Computed values

According to PBEsol, an additional O atom in a-VN (begun with parallel moments, in one cell, at the highest saddle of the easiest endless path, with nearby atoms V 1.93, V 1.98, V 2.00 Å away, without zero-point energy) (remark: not checked against measurements; the magnetic state may change with the impurity at a site; the glass itself settled at a site, which makes this unsure; a most stable site has a host atom moved to another place, and a lower one may have been missed; for H in metallic glasses such barriers are mostly above the measured ones; a learned potential made the glass) has an activation energy of diffusion of 2.44 eV. According to r2SCAN, an additional O atom in a-Ru70Ta30 (single-cell result, rate-determining transition state of the easiest path percolating through the periodic cell, local environment Ta 1.96, Ta 1.97, Ru 2.12 Å, without zero-point energy) (remark: not checked against measurements; the glass itself settled at a site, which makes this unsure; a most stable site has a host atom moved to another place, and a lower one may have been missed; for H in metallic glasses such barriers are mostly above the measured ones; a learned potential made the glass) has an activation energy of diffusion of 1.88 eV. According to RPBE on rescaled r2SCAN geometries, an extra Cl atom in amorphous Al60Ti40 (in one cell, at the highest saddle of the easiest endless path, with nearby atoms Ti 2.29, Ti 2.30, Ti 2.32, Al 2.39, Al 2.40 Å away, without zero-point energy) (remark: not checked against measurements; the glass itself settled at a site, which makes this unsure; a most stable site has a host atom moved to another place, and a lower one may have been missed; the chain of hops may not join up in DFT; for H in metallic glasses such barriers are mostly above the measured ones; a learned potential made the glass) has an activation energy of diffusion of 2.08 eV. At the RPBE on rescaled r2SCAN geometries level, an extra F atom in amorphous TiN (in one cell, at the highest saddle of the easiest endless path, with nearby atoms Ti 2.03, Ti 2.03, Ti 2.09, N 2.23 Å away, without zero-point energy) (remark: not checked against measurements; the glass itself settled at a site, which makes this unsure; a most stable site has a host atom moved to another place, and a lower one may have been missed; for H in metallic glasses such barriers are mostly above the measured ones; a learned potential made the glass) shows an activation energy of diffusion of 3.11 eV.